DFT-PBEsol gives InAlSc3N5 (Cm, no. 8) an average electron effective mass of 0.50 m₀.

PET-OMat-S (machine-learned potential) gives InAl2As3 (I-4m2) a mean atomic volume of 25 Å³ per atom.

PBE0@PBE predicts that the (11-20) surface of N-phase sodium niobium oxide (5.4 Å thick) has an ionisation energy of 7.2 eV.

revPBE+D3(BJ) gives a neutral Bi vacancy in a sheet of BiSbTe3 (supercell size: 20 atoms, reference: pure elements) (remark: doubtful: it includes the strain energy of another functional's geometry) an E_f of 2.4 eV.